Crystal, Symmetry, Theory, Remark, Result
YAl₂S₃, P-3m1, PET-OMat-S (machine-learned potential), -, elastic tensor component C44 54.34 GPa; ν (Hill average) 0.238; polycrystalline longitudinal sound velocity 5.796 km/s; transverse sound velocity vt of the polycrystalline aggregate 3.399 km/s; Debye temperature from elastic wave velocities 426.4 K
CsRbLi₂Hg₂Se₄, Cmm2, vdW-DF3-opt2, -, mean atomic volume 29.0 Å³ per atom
Ca₄Ir₂Pt₂C₃N, Fmmm, PET-OMat-S (machine-learned potential), -, G_VRH 42.51 GPa; Young's modulus E in the Hill approximation 111.1 GPa; ν (Hill average) 0.307; polycrystalline longitudinal sound velocity 4.440 km/s; transverse sound velocity vt of the polycrystalline aggregate 2.343 km/s; Debye temperature from elastic wave velocities 299.8 K
GaBiS₃, P2₁/m, vdW-DF3-opt1, doubtful: it relaxed to a cell whose proportions differ from the given one's by over 8%, conduction-band effective mass 0.81 mₑ